First-principles data

Crystal & Space group & System & Theory & Remark & Result & observed \\
\hline
Cs2PbGeI6 & Fm-3m & +3% biaxial strain in the (001) plane & DFT-PBEsol & - & hole mass (harmonic mean over directions) 0.094 m_e; energy relative to the unstrained cell 11.21 meV/atom; mean in-plane stress, positive in tension 1.252 GPa & - \\
cubic Li3Bi & Fm-3m & +1.2% biaxial strain in the (001) plane & DFT-PBEsol & - & hole mass (harmonic mean over directions) 0.172 m_e; energy relative to the unstrained cell 0.435 meV/atom; mean in-plane stress, positive in tension 0.445 GPa & - \\
LiLaSn2O6 & P4/mmm & - & DFT-PBE & doubtful & hole mass (harmonic mean over directions) 2.192 m_e & - \\
HfCl4 & P2/c & -1% uniaxial strain along [001] & DFT (LDA) & doubtful: the differences between the cells may be largely numerical noise or rounding & hole mass (harmonic mean over directions) 1.536 m_e & - \\
BeCd3O4 & Cm & - & DFT-PBE & doubtful: the gap is so narrow that the bands may be inverted & hole mass (harmonic mean over directions) 0.245 m_e & - \\
Sn2GeSi7 & Cm & +1% biaxial strain in the (010) plane & GLLB-SC & - & hole mass (harmonic mean over directions) 0.173 m_e & - \\
Sn2WO5 & C2/m & - & DFT-PBEsol & - & hole mass (harmonic mean over directions) 1.766 m_e & - \\
Al$_2$ScLaO$_6$ & I$\bar{4}$2m & - & DFT-PBEsol & - & hole mass (harmonic mean over directions) 1.008 m_e & - \\
alpha-Si$_3$N$_4$ & P31c & under uniaxial strain of -1% in the [0001] direction & DFT-PBEsol & doubtful & hole mass (harmonic mean over directions) 1.320 m_e & - \\
Zn$_3$Cd$_2$MgSe$_6$ & P31m & under uniaxial strain of +2.4% in the [1$\bar{1}$00] direction & DFT-PBEsol & - & hole mass (harmonic mean over directions) 0.282 m_e & - \\
Zn$_2$Cd$_2$S$_3$Se & P3m1 & - & DFT (LDA) & - & hole mass (harmonic mean over directions) 0.273 m_e & - \\
Zr$_2$PbBaO$_6$ & Pmm2 & biaxially strained by +3% in the (001) plane, cell otherwise fixed & DFT-r2SCAN & doubtful & hole mass (harmonic mean over directions) 1.726 m_e; energy relative to the unstrained cell 26.00 meV/atom & - \\
MgSnS$_2$ & I4mm & - & PBE+D3(BJ) & - & hole mass (harmonic mean over directions) 0.338 m_e; shear modulus (Hill average) 19.65 GPa; Young's modulus (Hill average) 52.76 GPa; Poisson's ratio (Hill average) 0.343 & - \\
PbZnSeTe & P3m1 & - & DFT (LDA) & - & hole mass (harmonic mean over directions) 0.481 m_e & - \\
TiCs$_2$BrI$_5$ & I4mm & - & vdW-DF & doubtful & hole mass (harmonic mean over directions) 0.905 m_e & - \\
K2SnBr6 & Fm-3m & at 2 GPa & DFT (LDA) & doubtful & hole mass (harmonic mean over directions) 0.788 m_e & - \\
PtHfS$_4$ & P2/m & biaxially strained by +1.6% in the (001) plane, cell otherwise fixed & DFT-PBEsol & - & hole mass (harmonic mean over directions) 0.578 m_e & - \\
NbBiCa$_2$O$_6$ & Pmm2 & - & r2SCAN+rVV10 & doubtful & hole mass (harmonic mean over directions) 1.167 m_e & - \\
MgTiO3 & P4mm & - & PBE+U & doubtful & hole mass (harmonic mean over directions) 1.481 m_e & - \\
SnGe$_3$SSe$_3$ & Pm & - & revTPSS & - & hole mass (harmonic mean over directions) 0.321 m_e & - \\
IrTaO$_4$ & P2$_1$/c & at p = 5 GPa & DFT-r2SCAN & doubtful & hole mass (harmonic mean over directions) 1.158 m_e & - \\
Y$_2$O$_2$Te & I4/mmm & (001) plane strained biaxially by +2% & DFT-PBE & - & hole mass (harmonic mean over directions) 0.433 m_e & - \\
TiBr$_2$ & - & sheet & r2SCAN+rVV10 & - & hole mass (harmonic mean over directions) 2.071 m_e & - \\
ilmenite-type NiMnO$_3$ & - & biaxially strained by -2.4% in the (11$\bar{2}$0) plane, cell otherwise fixed & PBE+U & doubtful & hole mass (harmonic mean over directions) 1.328 m_e & - \\
LaBiO$_3$ & Pmm2 & - & WC & - & hole mass (harmonic mean over directions) 3.638 m_e & - \\
HfGe$_2$Si$_3$N$_8$ & C2 & (001) plane strained biaxially by -1% & DFT-r2SCAN & doubtful & hole mass (harmonic mean over directions) 1.511 m_e & - \\
Cu2ScAlO4 & P-3m1 & - & PBEsol+U & doubtful & hole mass (harmonic mean over directions) 2.734 m_e & - \\
AlSb & F-43m & +2.4% biaxial strain in the (111) plane, other dimensions held & DFT-PBE & - & hole mass (harmonic mean over directions) 0.139 m_e; energy relative to the unstrained cell 12.16 meV/atom; mean in-plane stress, positive in tension 2.642 GPa & unstrained AlSb (zincblende, F-43m): hole mass = 0.4 m_e (300 K) \\
ZrSn3S8 & R-3m & +1.5% biaxial strain in the (0001) plane & DFT-PBE & doubtful & hole mass (harmonic mean over directions) 1.060 m_e & - \\
B12GeC2 & Cm & -2.4% uniaxial strain along [001] & rev-vdW-DF2 & - & hole mass (harmonic mean over directions) 0.748 m_e & - \\
SnWO5 & Cc & - & DFT-r2SCAN & doubtful & hole mass (harmonic mean over directions) 7.816 m_e & - \\
SnSSe & - & sheet, +2.4% uniaxial strain along a shortest lattice vector & optB88-vdW & - & hole mass (harmonic mean over directions) 0.389 m_e; energy relative to the unstrained cell 4.191 meV/atom; uniaxial stress, positive in tension 1.286 N/m & - \\